{"formula": "β-Si3N4(0001) surface with 6.0 NH2 and 6.0 NH groups per nm²", "case": "N atom (in C6H23HfN6Ti; bonded to H, Ti and Hf; donating an H bond to N) of the adsorbed product of the step Hf-N-H* + Ti(NMe2)4 → Hf-N-Ti(NMe2)3* + HNMe2 (earlier: HfCl4 binds at N-H and loses Cl as HCl, then NH3 replaces the grafted group's Cl with NH2, releasing HCl (three times)), coverage 0.67 per nm²", "xc": "r2SCAN ΔSCF on r2SCAN+rVV10 geometries", "remark": "not checked against measurements; the product may have lower forms", "ΔBE(N 1s) vs. N bonded to 2 C and Ti in Ti(NMe2)4(g) [eV]": -3.49, "initial-state part of the N 1s shift (relative to N bonded to 2 C and Ti in gaseous Ti(NMe2)4) [eV]": -2.10, "final-state (screening) part of the N 1s shift (relative to N bonded to 2 C and Ti in gaseous Ti(NMe2)4) [eV]": -1.39}
{"formula": "wurtzite-structure GaN with 33.3% of its cation sites occupied by La", "case": "(0001) film at 0% biaxial strain, one quasi-random Ga32La16N48 cell", "xc": "DFT (PBEsol)", "remark": "the same calculation in r2SCAN+rVV10 missed its lab check", "ion-clamped dielectric constant perpendicular to c": 7.60, "electronic contribution-only relative permittivity ε∞,33, 3 ∥ c": 7.57}
{"formula": "third intermediate in the aqueous cleavage of the Si-N bond of Si(NH2)2F-NHSiH3 (a cluster model of silicon nitride) by NH3", "case": "3 further explicit waters, etchant at 1 mol/L, associative path; at this point: adduct", "xc": "ωB97M-V/SMD//B3LYP-D4", "Wiberg bond index of the Si–N bond to the leaving group": 0.61, "IAO atomic charge at the Si centre [e]": 1.76, "IAO partial charge of the leaving nitrogen atom [e]": -1.17, "WBI(Si–O, new bond)": 0.58}
{"formula": "amorphous CaMgSi2O6", "case": "reaction Ca-O + H2O → Ca-OH + H-O of one molecule with one Ca-O bond, at one 2.36 Å bond picked as typical, with the attacked Ca bonded to 6 O, and the leaving O to 1 Si, 1 Mg and 1 Ca at angles of 104° and 129° to the bond", "xc": "r2SCAN+rVV10", "remark": "this method missed its lab check on reaction energies; a learned potential made the glass; other bonds change too; the search is unsure in glasses with a metal; the attacked bond doesn't fully break", "reaction energy relative to the gas-phase molecule and the pristine glass (negative = exothermic) [eV]": 0.63}
{"formula": "amorphous InGaZnO_x (In/Ga/Zn molar ratio 2/2/1)", "case": "O atom (bonded to 3 In at 2.04 to 2.13 Å), defect-free, quenched sample 4", "xc": "LAK on r2SCAN geometries", "remark": "such values missed their lab check; a learned potential made the glass", "¹⁷O quadrupole coupling constant (C_Q) [MHz]": 3.62}
{"formula": "reaction Hf(NH3)CpCl2* → Hf(NH3)CpCl* + Cl* on Hf/N-terminated HfN(100)", "xc": "harmonic transition-state theory on optB88-vdW//rev-vdW-DF2", "remark": "the same calculation in rev-vdW-DF2 missed its lab check on barriers; the program warned about an electronic state", "decadic logarithm of the forward rate coefficient in s⁻¹ at 200 °C": 9.1, "decadic logarithm of the forward rate coefficient in s⁻¹ at 300 °C": 9.8, "decadic logarithm of the forward rate coefficient in s⁻¹ at 400 °C": 10.3, "log10(k_rev/s⁻¹) at 300 °C, per site at unit coverages": 8.6}
{"formula": "bixbyite yttrium sesquioxide", "case": "O_{i}-O_{i} associate, charge -2", "xc": "DFT (r2SCAN)", "remark": "such values missed their lab check", "O 1s initial-state CLS (binding-energy scale, perfect-crystal reference) of one atom at a distance of 1.7 Å from the defect centre [eV]": 1.72, "O 1s initial-state CLS (binding-energy scale, perfect-crystal reference) of one atom at a distance of 1.9 Å from the defect centre [eV]": -0.83, "O 1s initial-state CLS (binding-energy scale, perfect-crystal reference) of one atom at a distance of 2.5 Å from the defect centre [eV]": -0.74, "initial-state O 1s BE shift vs. pristine bulk (one atom at 2.8 Å from the defect center, lower-valued of 2 distinct environments there) [eV]": -1.42, "initial-state ΔEB(O 1s) w.r.t. perfect crystal (one atom at r = 2.8 Å from defect center, higher-valued of 2 site types at this r) [eV]": 1.91, "O 1s initial-state CLS (binding-energy scale, perfect-crystal reference) of one atom at a distance of 3.0 Å from the defect centre [eV]": -0.78}
{"formula": "alpha-aluminum(III) oxide", "sg": "R-3c, no. 167", "case": "Ir_{i}, net spin 0 μB at charge -1 and 1 μB at charge -2", "xc": "hybrid DFT (HSE06)", "remark": "the same atoms are lower as another defect; one vibration describes it poorly; such barriers missed their lab check, and real ones can be far lower", "classical thermal barrier for electron capture from the 1D configuration-coordinate model, starting charge state -1 [eV]": 0.55}